Simulation summary

tetragonal Ba2Pb2Cu2TaO8Cl [P4/mmm, no. 123]
functional: HSE06
theoretical least direct gap: 2.52 eV

BaYS2F [P4/mmm]
functional: HSE06
theoretical least direct gap: 3.22 eV
theoretical band gap with spin-orbit coupling: 2.86 eV

27H-silicon carbide
functional: HSE06
theoretical least direct gap: 4.08 eV
theoretical band gap with spin-orbit coupling: 2.85 eV
lab value: SiC (4H, P63mc): band gap 3.3 eV (approximate); SiC (cubic, F-43m): smallest direct gap 6.0 eV (300 K)

monoclinic Cs6HI3Cl2 [C2/m, no. 12]
functional: HSE06
theoretical least direct gap: 4.40 eV
theoretical band gap with spin-orbit coupling: 4.29 eV
theoretical least direct gap with spin-orbit coupling: 4.40 eV

monoclinic K4GaBr7 [C2, no. 5]
functional: HSE06
theoretical least direct gap: 3.96 eV
theoretical band gap with spin-orbit coupling: 3.89 eV

monoclinic KSi2P3 [C2/c, no. 15]
functional: r²SCAN
theoretical least direct gap: 1.33 eV

cubic Cs2KIrF6 [Fm-3m, no. 225]
functional: HSE06
theoretical least direct gap: 4.70 eV
theoretical band gap with spin-orbit coupling: 4.38 eV
theoretical least direct gap with spin-orbit coupling: 4.38 eV

Ba3Ga2N4 [C2/c]
functional: HSE06
theoretical least direct gap: 2.46 eV
theoretical band gap with spin-orbit coupling: 2.46 eV

rhombohedral La7OsCl12 [R-3, no. 148]
functional: HSE06
theoretical least direct gap: 0.31 eV

C12H11NO4 [P-1]
functional: HSE06
theoretical least direct gap: 4.00 eV
theoretical band gap with spin-orbit coupling: 3.92 eV

geminite (CuHAsO4·H2O)
functional: r2SCAN+rVV10
theoretical least direct gap: 1.09 eV

orthorhombic ScIn2NpO8 [Cmmm, no. 65]
functional: r²SCAN
theoretical least direct gap: 0.74 eV
theoretical band gap with spin-orbit coupling: 0.56 eV

trigonal SrFeIrO6 [P312, no. 149]
functional: HSE06
theoretical least direct gap: 1.84 eV

triclinic C28H38Br2Cu2N2P2PtS2 [P-1, no. 2]
functional: HSE06
theoretical least direct gap: 3.44 eV
theoretical band gap with spin-orbit coupling: 3.29 eV
theoretical least direct gap with spin-orbit coupling: 3.42 eV

trigonal SrCoIrO6 [P312, no. 149]
functional: HSE06
theoretical least direct gap: 0.96 eV

tetragonal InAlF4 [I4/mcm, no. 140]
functional: HSE06
theoretical least direct gap: 4.05 eV
theoretical band gap with spin-orbit coupling: 3.70 eV

monoclinic CaAsP [Pm, no. 6]
functional: HSE06
theoretical least direct gap: 0.19 eV
theoretical band gap with spin-orbit coupling: 0.08 eV
theoretical least direct gap with spin-orbit coupling: 0.20 eV

orthorhombic FrRaP [Pnma, no. 62]
functional: r2SCAN+rVV10
theoretical least direct gap: 0.98 eV
theoretical band gap with spin-orbit coupling: 0.99 eV
theoretical least direct gap with spin-orbit coupling: 0.99 eV

rhombohedral Cs3K3HgCl8 [R-3m, no. 166]
functional: r2SCAN+rVV10
theoretical least direct gap: 3.29 eV
theoretical band gap with spin-orbit coupling: 3.23 eV

rhombohedral CsRb2Np3S8 [R3m, no. 160]
functional: r2SCAN+rVV10
theoretical least direct gap: 0.72 eV
theoretical band gap with spin-orbit coupling: 0.61 eV

monoclinic PbS3 [P21/m, no. 11]
functional: GW (G0W0@r2SCAN)
theoretical least direct gap: 0.92 eV
quasiparticle weight at valence top: 0.72
quasiparticle weight at conduction bottom: 0.71

MnF5 [Pbcm]
functional: HSE06
theoretical least direct gap: 2.28 eV

monoclinic LiSn(NH2)3 [P21/c, no. 14]
functional: HSE06
theoretical least direct gap: 3.79 eV
theoretical band gap with spin-orbit coupling: 3.72 eV
theoretical least direct gap with spin-orbit coupling: 3.78 eV

rhombohedral K3WO3F3 [R3, no. 146]
functional: r²SCAN
theoretical least direct gap: 5.05 eV
theoretical band gap with spin-orbit coupling: 4.96 eV
lab value: K3WO3F3 (monoclinic, Cm): band gap 4.3 eV (298 K, minimum energy of interband transitions), band gap 4.3 eV (298 K)

Rb3Cd2Cl4F3 [Imm2]
functional: HSE06
theoretical least direct gap: 5.12 eV
theoretical band gap with spin-orbit coupling: 4.80 eV

orthorhombic BiFePaO6 [Cmm2, no. 35]
functional: HSE06
theoretical least direct gap: 1.62 eV
theoretical band gap with spin-orbit coupling: 1.30 eV

monoclinic Pb3Se2Cl2 [C2/m, no. 12]
functional: HSE06
theoretical least direct gap: 1.80 eV
theoretical band gap with spin-orbit coupling: 1.30 eV
theoretical least direct gap with spin-orbit coupling: 1.30 eV

tetragonal Hg2SnSe4 [I-4, no. 82]
functional: HSE06
theoretical least direct gap: 1.01 eV
theoretical band gap with spin-orbit coupling: 0.87 eV
theoretical least direct gap with spin-orbit coupling: 0.87 eV

triclinic C7H6N4S [P-1, no. 2]
functional: HSE06
theoretical least direct gap: 2.88 eV
theoretical band gap with spin-orbit coupling: 2.85 eV

orthorhombic La2MnSbO7 [Imma, no. 74]
functional: HSE06
theoretical least direct gap: 1.49 eV
theoretical band gap with spin-orbit coupling: 1.49 eV

RbTaH2Cl8 [P-1]
functional: HSE06
theoretical least direct gap: 4.11 eV
theoretical band gap with spin-orbit coupling: 3.97 eV
theoretical least direct gap with spin-orbit coupling: 4.04 eV

monoclinic Cu2MnSnSe3S [Cm, no. 8]
functional: HSE06
theoretical least direct gap: 0.97 eV
theoretical band gap with spin-orbit coupling: 0.95 eV